DFT results

| Compound | Space group | Functional | Remark | Enthalpy of formation [eV atom⁻¹] |
|---|---|---|---|---|
| Cs2LiRhF6 | Fm-3m | PET-MAD-S 1.6 (machine-learned potential) | - | -2.64 |
| L12 ScPd3 | Pm-3m | DFT (r2SCAN) | - | -0.88 |
| GaLaB<sub>2</sub>O<sub>6</sub> | R-3 | DFT (r2SCAN) | - | -2.87 |
| Ag<sub>2</sub>Yb | Fd-3m | DFT (PBEsol) | doubtful: two programs disagree under PBEsol | -0.37 |
| MoNbHfS<sub>6</sub> | R3 | r²SCAN+rVV10 | not the ground state | -1.27 |
| MoAg4 | I4/mmm | hybrid DFT (HSE06) | - | 0.32 |
| Al<sub>6</sub>NiRh<sub>3</sub> | Amm2 | DFT (LDA) | doubtful: it includes the strain energy of another functional's geometry | -0.79 |
| Ca2CdO3 | P-3m1 | DFT (LDA) | doubtful: it includes the strain energy of another functional's geometry | -2.64 |
| Ti2Co2Cu2PbAl | P-4m2 | SevenNet-l3i5 (machine-learned potential) | - | -0.25 |
| Y3Ni2MnAl3 | P-62m | DFT (r2SCAN) | - | -0.48 |
| Sn<sub>3</sub>TiS<sub>7</sub>Te | P3m1 | r²SCAN+rVV10 | - | -0.71 |
| HfZr2Pd4As4 | Pm | DFT (PBEsol) | - | -0.88 |
| GaRhCr | P3m1 | MACE-MPA-0 (machine-learned potential) | - | -0.30 |
| Zn<sub>3</sub>Mg<sub>3</sub>S<sub>2</sub>Se<sub>4</sub> | P3m1 | DFT (PBEsol) | - | -1.00 |
| MoFeB2 | Pnma | DFT (r2SCAN) | - | -0.22 |
| Zn<sub>3</sub>Cr<sub>4</sub>Hf | P4/mmm | DFT (PBEsol) | not the ground state | 0.39 |
| LiO<sub>2</sub> | Fm-3m | DFT (r2SCAN) | doubtful | 0.15 |
| Ga<sub>4</sub>CuCo<sub>2</sub>Ir | R-3m | DFT (PBEsol) | - | -0.25 |
| AlAu<sub>3</sub>Mn<sub>2</sub> | P4mm | DFT (PBEsol) | - | -0.07 |
| MoNi<sub>2</sub>S<sub>2</sub>Se<sub>4</sub> | P3m1 | rVV10 | - | -0.33 |
| Pd<sub>6</sub>AlTe | P4/mmm | hybrid DFT (HSE06) | - | -0.58 |
| Ge<sub>6</sub>S<sub>3</sub>Se<sub>2</sub>Te | Cm | PET-OMAD-S (machine-learned potential) | - | -0.22 |
| LaHBrI | P-3m1 | DFT (r2SCAN) | doubtful: it includes the strain energy of another functional's geometry | -1.79 |
| Co3Ni2Si5 | P4/mmm | DFT (r2SCAN) | - | -0.29 |